Simulation summary

According to rev-vdW-DF2, TaF3 adsorbed on the Al-terminated Al3Ta(110) surface has a shortest Ta_ads–Ta_surf distance of 2.57 Å, a smallest bond length between Ta of the adsorbate and Al of the surface of 2.72 Å, a smallest bond length between F of the adsorbate and Al of the surface of 1.86 Å and a maximum Ta-F bond length within the adsorbate of 2.21 Å.